Computed values

Crystal	Case	Functional	Remark	Result
amorphous SiO2 surface with Si-CH3 species at an areal density of 4.1 nm⁻²	surface O atom (bonded to 2 Si, and to Ta of the adsorbate; 0.9 Å below the adsorbate-free surface's top heavy atom) beside intact adsorbed TaCl5, at a coverage of 0.69/nm²	r2SCAN+rVV10	one small patch, and a learned potential made the glass	shortest bond length O-Si 1.66 Å; longest bond length O-Si 1.71 Å; bond length O-Ta (to the adsorbate) 2.50 Å
Si0.5Ge0.5(100)-(2×1):H with one H per dimer atom	O atom (bonded to 2 Si of the surface) of reacted N2O (split into N2 (with no bond to the surface) and O (on Si)), at a coverage of 0.82/nm²	r2SCAN+rVV10	one random arrangement of the alloy; other products may be lower	shortest bond length O-Si (to the surface) 1.64 Å; longest bond length O-Si (to the surface) 1.65 Å; height above the adsorbate-free surface's top heavy atom -0.1 Å
OH- and H-passivated Si(100)-2×1 (one of each per dimer, OH lining one side of the row and H the other)	O atom (bonded to 2 Si of the surface) of reacted MeSO3H (split into CH4O2S (with no bond to the surface) and O (on Si)), at a coverage of 0.85/nm²	r2SCAN+rVV10	other products may be lower	shortest bond length O-Si (to the surface) 1.65 Å; longest bond length O-Si (to the surface) 1.66 Å; height above the adsorbate-free surface's top heavy atom -0.9 Å